DFT results

[r2SCAN] trigonal GaB2N2P in P3m1, No. 156, lattice fixed to that of AlB2N2P: electron effective mass = 0.42 electron masses
[HSE03] MnSb2F12, nanosheet, +1.5% in-plane uniaxial strain perpendicular to the shortest lattice vector, other dimensions fixed: electron affinity = 5.49 eV
[SevenNet-0 (machine-learned potential)] NiSe, nanosheet, biaxially strained in plane by +1%: energy relative to the unstrained cell = 0.298 meV/atom, mean in-plane stress, positive in tension = 0.141 N/m
[PBE0@PBE] monoclinic HfZr2O6 in C2, No. 5, uniaxial strain ∥ [100]: +2.4% (remark: doubtful: the pseudopotential, basis or grid may have caused an error): calculated smallest direct gap = 6.956 eV
[PBE] CdInNH2 in P-6m2: density of states within about 0.2 eV of the Fermi level = 0.326 states/eV per atom
[AM05] cubic SrZrO3 in Pm-3m, No. 221, lattice fixed to that of SrTiO3: hole mass (harmonic mean over directions) = 0.559 m_e
[r2SCAN] ReO3-type WO3: bulk modulus = 258 GPa; vs observed: WO3 (P21/c): bulk modulus 27 GPa
[WC] tetragonal CaNi2P2 in I4/mmm, No. 139, uniaxial strain ∥ [001]: +3.6%: density of states within about 0.2 eV of the Fermi level = 0.471 states/eV per atom